[PBEsol on HSE06 geometries] wurtzite GaN (space group P63mc), Li on Ga's site next to interstitial H, charge +1, spin 1, about Cs symmetry: N↑ − N↓ summed over all Ga atoms = 0.01 electrons, N↑ − N↓ summed over all H atoms = 0.00 electrons, N↑ − N↓ summed over all Li atoms = 0.04 electrons, N↑ − N↓ summed over all N atoms = 1.95 electrons